crystal; symmetry; case; functional; result
PbBi2S4; R-3m; -3% biaxial strain in the (0001) plane, other dimensions held; r²SCAN+rVV10; "energy relative to the unstrained cell 19.70 meV/atom; mean in-plane stress, positive in tension -4.209 GPa"
Cs2AgCuBr6; I4/mmm; +1% biaxial strain in the (001) plane; PET-MAD-S 1.6+D3(BJ) (machine-learned potential); "energy relative to the unstrained cell 1.150 meV/atom; mean in-plane stress, positive in tension 0.577 GPa"
Fe2Co2Pd3; R3m; +1.6% biaxial strain in the (0001) plane; MACE-MPA-0 (machine-learned potential); "energy relative to the unstrained cell 5.586 meV/atom; mean in-plane stress, positive in tension 3.997 GPa"
Pb3CdSSe3; P4mm; +1% biaxial strain in the (001) plane, other dimensions held; vdW-DF2; "energy relative to the unstrained cell 1.793 meV/atom; mean in-plane stress, positive in tension 0.971 GPa"
AgZnGaS3; Cm; -1% biaxial strain in the (001) plane; PET-OMAD-S (machine-learned potential); "energy relative to the unstrained cell 1.168 meV/atom; mean in-plane stress, positive in tension -0.924 GPa"
BaBi2Al2O7; R32; -1% uniaxial strain along [0001]; r2SCAN; "energy relative to the unstrained cell 0.525 meV/atom; uniaxial stress, positive in tension -0.738 GPa"
Ca2AsI; P3m1; +2.25% shear strain between [0001] and [1-100]; PET-MAD-S 1.6 (machine-learned potential); "energy relative to the unstrained cell -0.314 meV/atom; shear stress -0.109 GPa"
Sn5SSe3Te; I4mm; -2% uniaxial strain along [001]; SOGGA11; "energy relative to the unstrained cell 6.682 meV/atom; uniaxial stress, positive in tension -3.900 GPa"
Ti2NbCu6Al3; P4/mmm; -0.5% biaxial strain in the (001) plane; PET-OMat-S (machine-learned potential); "energy relative to the unstrained cell 0.231 meV/atom; mean in-plane stress, positive in tension -0.529 GPa"
Ti3Pt4Bi4; I-42m; +2% biaxial strain in the (100) plane, other dimensions held; r2SCAN; "energy relative to the unstrained cell 13.06 meV/atom; mean in-plane stress, positive in tension 4.503 GPa"
KAlO2; Pbca; +1.6% biaxial strain in the (001) plane, other dimensions held; LDA; "energy relative to the unstrained cell 3.406 meV/atom; mean in-plane stress, positive in tension 2.385 GPa"
Pb4GeS2Se3; R-3m; -1.5% biaxial strain in the (11-20) plane, other dimensions held; r2SCAN; "energy relative to the unstrained cell 5.222 meV/atom; mean in-plane stress, positive in tension -2.153 GPa"
Be3Hg3SeTe5; P3m1; +2% uniaxial strain along [0001], other dimensions held; PBEsol; "energy relative to the unstrained cell 3.747 meV/atom; uniaxial stress, positive in tension 2.197 GPa"
ZrTiGeSi3; C2; +2.4% uniaxial strain along [001]; PET-MAD-S 1.6 (machine-learned potential); "energy relative to the unstrained cell 6.589 meV/atom; uniaxial stress, positive in tension 5.480 GPa"
PtAg3Cu4; Pmm2; +1% biaxial strain in the (100) plane; MACE-MPA-0 (machine-learned potential); "energy relative to the unstrained cell 0.925 meV/atom; mean in-plane stress, positive in tension 0.961 GPa"
CdHgS2; R3m; +1.5% biaxial strain in the (10-10) plane, other dimensions held; Stillinger-Weber (force field); "energy relative to the unstrained cell 5.251 meV/atom; mean in-plane stress, positive in tension 2.184 GPa"